- bare W(110), F atom (bonded to Mo, and to W of the surface; one of 2 alike) of intact adsorbed MoF6, coverage 0.88 per nm²: r²SCAN on r²SCAN+rVV10 geometries (remark: partly dissociated, with a bond stretched by over 18%; at best metastable, as a reacted form is lower; may include a change of magnetic state) net Bader charge of the core-ionized fluorine atom, core-hole charge included -0.05 e, adsorbate's uptake of Bader electrons in response to core ionisation (overstates the charge transfer) 0.57
- amorphous Al2O3 bearing 7.2 fluorine atoms per square nanometer, surface F atom (bonded to Al; 1.0 Å above the adsorbate-free surface's top heavy atom) beside intact adsorbed BF3, coverage 0.90 per nm²: r²SCAN on r²SCAN+rVV10 geometries (remark: one small patch, and a learned potential made the glass; the surface is metastable, as it has a lower form; a bond of the surface opens) ground-state Bader charge of F -0.84 e, net Bader charge of the core-ionized fluorine atom, core-hole charge included 0.03 e
- m-hafnium oxide, F substitutional on O adjacent to a F substitutional on O, charge 0, on the O site with 3 Hf at 2.04 to 2.14 Å, atom: F with 3 Hf at 2.15 to 2.58 Å, 1 F at 2.27 Å and 5 O at 2.50 to 2.72 Å, part of the defect: r2SCAN meta-GGA ground-state Bader charge of F -0.79 e
- amorphous SiO2 with a surface Si-CH3 density of 4.1 nm⁻², F atom (bonded to C of the surface) of reacted XeF2 (split into Xe (with no bond to the surface), CH3F (with CH3 from the slab, with no bond to the surface) and F (on Si)), coverage 0.69 per nm²: r²SCAN on r²SCAN+rVV10 geometries (remark: one small patch, and a learned potential made the glass; other products may be lower) ground-state Bader charge of F -0.68 e, net Bader charge of the core-ionized fluorine atom, core-hole charge included 0.07 e, adsorbate's uptake of Bader electrons in response to core ionisation (overstates the charge transfer) 0.25
- a-Si3N4 with 4.3 NH2 sites and 4.3 NH sites per nm² of surface, F atom (bonded to Si of the surface; the lower in binding energy of 2 such) of reacted F2 (split into 2 × F (on Si)), coverage 0.86 per nm²: r²SCAN on r²SCAN+rVV10 geometries (remark: one small patch, and a learned potential made the glass; the surface is metastable, as it has a lower form; other products may be lower) ground-state Bader charge of F -0.86 e, net Bader charge of the core-ionized fluorine atom, core-hole charge included -0.05 e, adsorbate's uptake of Bader electrons in response to core ionisation (overstates the charge transfer) 0.18
- Rh(111) (clean surface), F atom (bonded to Ta, and to Rh of the surface; one of 2 alike) of intact adsorbed TaF5, coverage 1.01 per nm²: r²SCAN on r²SCAN+rVV10 geometries ground-state Bader charge of F -0.69 e, net Bader charge of the core-ionized fluorine atom, core-hole charge included -0.03 e, adsorbate's uptake of Bader electrons in response to core ionisation (overstates the charge transfer) 0.47
- Mo(110), with half a layer of O in threefold hollows (2×1), F atom (bonded to Mo; F-Mo 1.86 Å) of intact adsorbed MoF6, coverage 0.89 per nm²: r²SCAN on r²SCAN+rVV10 geometries (remark: partly dissociated, with a bond stretched by over 18%; at best metastable, as a reacted form is lower; a bond of the surface opens) ground-state Bader charge of F -0.59 e, net Bader charge of the core-ionized fluorine atom, core-hole charge included 0.03 e, adsorbate's uptake of Bader electrons in response to core ionisation (overstates the charge transfer) 0.76
- clean (-111)-oriented monoclinic ZrO2 surface, F atom (bonded to 2 Zr of the surface) of reacted hexafluorobutadiene (split into C4F4 (on O and Zr) and 2 × F (on Zr)), coverage 0.75 per nm²: r²SCAN on r²SCAN+rVV10 geometries (remark: other products may be lower) ground-state Bader charge of F -0.77 e, net Bader charge of the core-ionized fluorine atom, core-hole charge included -0.03 e, adsorbate's uptake of Bader electrons in response to core ionisation (overstates the charge transfer) 0.19
- clean amorphous InGaZnO4, F atom (bonded to Xe, and to Ga of the surface) of intact adsorbed XeF2, coverage 0.86 per nm²: r²SCAN on r²SCAN+rVV10 geometries (remark: one small patch, and a learned potential made the glass; at best metastable, as a reacted form is lower) ground-state Bader charge of F -0.63 e
- bare Si(100), with buckled dimers (p(2×2)), F atom (in C2F3O2; bonded to C; one of 3 alike) of reacted CF3COOH (split into C2F3O2 (on Si) and H (on Si)), coverage 0.85 per nm²: r²SCAN on r²SCAN+rVV10 geometries (remark: other products may be lower) ground-state Bader charge of F -0.67 e, net Bader charge of the core-ionized fluorine atom, core-hole charge included 0.07 e, adsorbate's uptake of Bader electrons in response to core ionisation (overstates the charge transfer) 0.21, range (max − min) of F 1s shifts over like atoms in the initial-state approximation 0.11 eV
- (0001) surface of AlN with three fluorine atoms for every four outermost aluminum atoms, surface F atom (bonded to Al, and to Si of the adsorbate; level with the adsorbate-free surface's top heavy atom) beside reacted SiCl4 (split into Cl3Si (on F) and Cl (on Al)), coverage 1.00 per nm²: r²SCAN on r²SCAN+rVV10 geometries (remark: the slab has an unscreened polarization field; other products may be lower) ground-state Bader charge of F -0.89 e, net Bader charge of the core-ionized fluorine atom, core-hole charge included -0.10 e
- cubic yttrium oxide (space group Ia-3, No. 206), O vacancy adjacent to a F substitutional on O, charge +1, atom: F with 4 Y at 2.35 to 2.41 Å and 4 O at 2.83 to 2.89 Å, part of the defect: r2SCAN meta-GGA ground-state Bader charge of F -0.89 e